When the (010) surface of CrAgSrTe3 (space group P2_1/m) (8.4 Å thick film) is calculated with r2SCAN+rVV10 (remark: doubtful: the gap is so narrow that the bands may be crossed or inverted), the computed band gap is 0.10 eV.